With vdW-DF3-opt2, we obtain for a sheet of Sb2S2Te in R3m (1 layer) an electron band mass of 0.13 m_0.

With AM05, we obtain for BeIn2GeN4 in I-42m an electron band mass of 0.13 m_0.

Calculations on CaZnAsH in R-3m with LDA yield an electron band mass of 0.48 m_0.

Calculations on C1 Ge1 in Cmc21 with r2SCAN (remark: doubtful) yield an electron band mass of 0.39 m_0.

Calculations on B2 In1 O6 Tl1 in R-3 with LDA yield an electron band mass of 0.44 m_0.

Calculations on F4 Li1 Y1 in I41/a with PBEsol yield an electron band mass of 0.61 m_0.

With WC, we obtain for Al4 Ba1 S4 Se4 Sr1 in C222 (remark: doubtful) an electron band mass of 0.30 m_0.

With r2SCAN+D3(BJ), we obtain for Ge1 S1 Se1 in Pccm an electron band mass of 0.57 m_0.